Simulation summary

With PBEsol on HSE06 geometries, we obtain for a Mg-on-Hf substitution complexed with a C-on-O substitution (Mg_Hf–C_O) in monoclinic hafnium(IV) oxide (P21/c) (charge +1, spin 1/2, on the O site with 3 Hf at a mean 2.08 Å, about C1 symmetry, nucleus: O with 1 C at 1.41 Å, 2 Hf at 2.22 to 2.42 Å and 1 Mg at 2.34 Å, 1.41 Å from the atom with the most spin) an isotropic ¹⁷O hyperfine coupling a of -11.2 MHz, an axial ¹⁷O hyperfine coupling b (A∥ = a + 2b) of -20.0 MHz, a quadrupole coupling eQVzz/h of ¹⁷O of -7.24 MHz and a net spin on the atom (in its Voronoi cell) of 0.119 electrons.